[r2SCAN] AgRhS2 (R-3m, rhombohedral): electron mass in the lightest direction = 0.28 mₑ, electron mass in the heaviest direction = 0.34 mₑ, density-of-states mass of the electrons = 1.07 mₑ, electrons' distance to the next band at their edge = 2.13 eV, electrons' least distance to the next band, among the states near their edge = 1.91 eV, hole mass in the lightest direction = 0.90 mₑ
[r2SCAN] Cs2TlAsO3 (R3m, rhombohedral): electron mass in the lightest direction = 0.52 mₑ, electron mass in the heaviest direction = 0.70 mₑ, density-of-states mass of the electrons = 0.91 mₑ, electrons' distance to the next band at their edge = 0.00 eV, electrons' least distance to the next band, among the states near their edge = 0.00 eV, hole mass in the lightest direction = 0.49 mₑ
[a calculation of effective masses (r2SCAN on HSE06+D3's structure, without spin-orbit coupling)] GaSe (P-3m1, trigonal): electron mass in the lightest direction = 0.15 mₑ, electron mass in the heaviest direction = 0.16 mₑ, density-of-states mass of the electrons = 0.15 mₑ, electrons' distance to the next band at their edge = 1.35 eV, electrons' least distance to the next band, among the states near their edge = 1.25 eV, distance from the electrons' edge to the other spin's = 0.00 eV; vs experimental value: GaSe (phase not stated): electron mass 0.3 m_e (along c, direct-gap conduction band minimum)
[r2SCAN] CsCl-type CsH: electron mass in the lightest direction = 0.55 mₑ, electron mass in the heaviest direction = 0.55 mₑ, density-of-states mass of the electrons = 1.25 mₑ, electrons' distance to the next band at their edge = 0.00 eV, electrons' least distance to the next band, among the states near their edge = 0.00 eV, hole mass in the lightest direction = 0.58 mₑ
[r2SCAN] ZnIn2Se4 (Amm2, orthorhombic): electron mass in the lightest direction = 0.12 mₑ, electron mass in the heaviest direction = 0.16 mₑ, density-of-states mass of the electrons = 0.13 mₑ, electrons' distance to the next band at their edge = 0.80 eV, electrons' least distance to the next band, among the states near their edge = 0.73 eV, hole mass in the lightest direction = 0.26 mₑ
[r2SCAN] BaCd2As2 (I4/mmm): electron mass in the lightest direction = 0.22 mₑ, electron mass in the heaviest direction = 1.52 mₑ, density-of-states mass of the electrons = 0.40 mₑ, electrons' distance to the next band at their edge = 0.78 eV, electrons' least distance to the next band, among the states near their edge = 0.77 eV, hole mass in the lightest direction = 0.07 mₑ
[r2SCAN+rVV10] LiCuThI6 (R3, rhombohedral): electron mass in the lightest direction = 1.91 mₑ, electron mass in the heaviest direction = 20.22 mₑ, density-of-states mass of the electrons = 9.35 mₑ, electrons' distance to the next band at their edge = 0.19 eV, electrons' least distance to the next band, among the states near their edge = 0.08 eV, hole mass in the lightest direction = 1.51 mₑ
[r2SCAN] KHfTiN3 (I4mm): electron mass in the lightest direction = 0.25 mₑ, electron mass in the heaviest direction = 22.86 mₑ, density-of-states mass of the electrons = 0.90 mₑ, electrons' distance to the next band at their edge = 2.91 eV, electrons' least distance to the next band, among the states near their edge = 2.62 eV, hole mass in the lightest direction = 0.52 mₑ